DFT results

Sc3Ni6SiB2 (R-3m)
functional: r2SCAN
incompressibility: 174 GPa

CaPtO₃ (R3̄, no. 148)
functional: vdW-DF3-opt2
remark: the crystal is unstable
O₂ release energy: 1.70 eV per molecule

CoSiF6 (C2/m)
functional: r2SCAN+U
cell volume per atom: 11.8 Å3/atom

cubic Na₃PSe₄ (I4̄3m, no. 217)
functional: HSEsol
ΔE_f: -0.86 eV atom⁻¹

Ba₂AlTaN₄ (I4̄, no. 82)
functional: r2SCAN
ΔE_f: -1.31 eV atom⁻¹

Cd₂SiO₄ (I4̄2d, no. 122)
functional: PBE
calculated lowest direct bandgap: 1.63 eV

Li₄MgNiSn₂ (P4̄m2, no. 115)
functional: r2SCAN
volumetric mass density: 4.29 g cm⁻³
cohesion energy: 2.74 eV atom⁻¹
N(E_F): 0.29 per eV per atom

Na2LaBiTe4 (C2)
functional: HSE06
calculated energy gap: 1.31 eV